First-principles data

Q: What does HSE06 give for a Mn-for-Hf substitution (Mn$_{Hf}$) in HfSiO$_4$ (hafnium(IV) silicate) [I4$_1$/amd, no. 141] (charge -2, spin 5/2, about D2d symmetry, nucleus: Si with 4 O at 1.60 to 1.64 Å, 3.0 Å from the atom with the most spin, mean of 2 alike) (remark: the isotropic part lacks core polarization)?
A: The isotropic hyperfine interaction with the ²⁹Si nucleus is 0.15 MHz and the A$_{dip}$(²⁹Si) (A∥ = A$_{iso}$ + 2A_dip) is -0.54 MHz.

Q: What does r2SCAN on HSE06 geometries give for a Sc-for-Si substitution complexed with a vanadium-for-Si substitution in 4H-carborundum [P6$_3$mc, no. 186] (4H polytype, charge +1, spin 1/2, on the quasi-cubic site of Si and the quasi-cubic site of Si, about C1 symmetry, nucleus: Si with 4 C at 1.86 to 1.88 Å, 1.86 Å from the atom with the most spin) (remark: the isotropic part lacks core polarization)?
A: The isotropic hyperfine interaction with the ²⁹Si nucleus is 25.9 MHz and the A$_{dip}$(²⁹Si) (A∥ = A$_{iso}$ + 2A_dip) is -0.99 MHz.

Task: estimate the HSE06 result for an Al–Si defect pair (Al$_{Si}$–Si$_{N}$) in beta-trisilicon tetranitride (charge +1, spin 1/2, on the N site with 3 Si at a mean 1.73 Å, about C1 symmetry, nucleus: Si with 4 N at 1.71 to 1.76 Å, 4.13 Å from the atom with the most spin) (remark: this charge is never the stable one; the isotropic part lacks core polarization).
Answer: isotropic hyperfine interaction with the ²⁹Si nucleus -14.0 MHz and A$_{dip}$(²⁹Si) (A∥ = A$_{iso}$ + 2A_dip) -1.66 MHz

Q: What does PBEsol on HSE06 geometries give for a Ca interstitial defect (Ca$_{i}$) in Si (elemental silicon) (charge 0, spin 1, about C3v symmetry, nucleus: Si with 4 Si at 2.35 to 2.36 Å, 5.97 Å from the atom with the most spin, mean of 6 alike) (remark: probably depends on the cell's size; the isotropic part lacks core polarization)?
A: The isotropic hyperfine interaction with the ²⁹Si nucleus is -11.0 MHz and the A$_{dip}$(²⁹Si) (A∥ = A$_{iso}$ + 2A_dip) is -0.20 MHz.

Q: What does r2SCAN on HSE06 geometries give for a Ga–Na defect pair (Ga$_{Si}$–Na$_{i}$) in quartz (silicon(IV) oxide) [P3$_2$21, no. 154] (charge +1, spin 1/2, about C1 symmetry, nucleus: Si with 4 O at 1.59 to 1.70 Å, 1.7 Å from the atom with the most spin) (remark: HSE06, which gave the structure, may spread the hole too far; the isotropic part lacks core polarization)?
A: The isotropic hyperfine interaction with the ²⁹Si nucleus is 29.4 MHz and the A$_{dip}$(²⁹Si) (A∥ = A$_{iso}$ + 2A_dip) is -0.44 MHz.

Q: What does PBEsol on HSE06 geometries give for an As–Si defect pair (As$_{Ge}$–Si$_{Ge}$) in argutite (germanium(IV) oxide) (charge 0, spin 1/2, about C2v symmetry, nucleus: Si with 6 O at 1.78 to 1.86 Å, part of the defect, 2.86 Å from the atom with the most spin) (remark: this charge is never the stable one; the isotropic part lacks core polarization)?
A: The isotropic hyperfine interaction with the ²⁹Si nucleus is -29.2 MHz and the A$_{dip}$(²⁹Si) (A∥ = A$_{iso}$ + 2A_dip) is 0.28 MHz.

Q: What does r2SCAN on HSE06 geometries give for an Al–Al defect pair (Al$_{Si}$–Al$_{Si}$) in sinoite (disilicon dinitride oxide) (charge -1, spin 1/2, about C1 symmetry, nucleus: Si with 1 O at 1.62 Å and 3 N at 1.71 to 1.73 Å, 1.73 Å from the atom with the most spin) (remark: the isotropic part lacks core polarization)?
A: The isotropic hyperfine interaction with the ²⁹Si nucleus is 31.2 MHz and the A$_{dip}$(²⁹Si) (A∥ = A$_{iso}$ + 2A_dip) is -0.32 MHz.

Q: What does DD-PBE0 on HSE06 geometries give for a La–N defect pair (La$_{Zr}$–N$_{O}$) in ZrSiO$_4$ (zirconium(IV) silicate) [I4$_1$/amd, no. 141] (charge +1, spin 1/2, about C1 symmetry, nucleus: Si with 3 O at 1.59 to 1.60 Å and 1 N at 1.81 Å, 1.81 Å from the atom with the most spin) (remark: a lower, rearranged state exists; the isotropic part lacks core polarization)?
A: The isotropic hyperfine interaction with the ²⁹Si nucleus is 7.34 MHz and the A$_{dip}$(²⁹Si) (A∥ = A$_{iso}$ + 2A_dip) is -2.92 MHz.

Q: What does DD-PBE0 on HSE06 geometries give for a Si–W defect pair (Si$_{Hf}$–W$_{Hf}$) in baddeleyite-type hafnium(IV) oxide (charge +1, spin 1/2, about C1 symmetry, nucleus: Si with 4 O at 1.64 to 1.71 Å, part of the defect, 3.82 Å from the atom with the most spin) (remark: the isotropic part lacks core polarization)?
A: The isotropic hyperfine interaction with the ²⁹Si nucleus is -0.54 MHz and the A$_{dip}$(²⁹Si) (A∥ = A$_{iso}$ + 2A_dip) is -0.29 MHz.

Task: estimate the r2SCAN on HSE06 geometries result for an Au-for-Si substitution (Au$_{Si}$) in zincblende SiGe [F$\bar{4}$3m, no. 216] (an ordered alloy, charge +1, spin 1, about C1 symmetry, nucleus: Si with 4 Ge at 2.38 to 2.42 Å, 3.98 Å from the atom with the most spin) (remark: the ground state is unsure; the isotropic part lacks core polarization).
Answer: isotropic hyperfine interaction with the ²⁹Si nucleus -7.09 MHz and A$_{dip}$(²⁹Si) (A∥ = A$_{iso}$ + 2A_dip) -1.80 MHz